crystal & symmetry & functional & theoretical direct–fundamental bandgap difference (optimally tuned hybrid functional) [eV] \\
\hline
Mg2Ga2Te2Se3 & P-3m1, trigonal & an optimally tuned hybrid (PBE-based, with a spin-orbit correction) & 0.43 \\
PtSi3P2 & P1, triclinic & an optimally tuned hybrid (PBE-based, with a spin-orbit correction) & 0.60 \\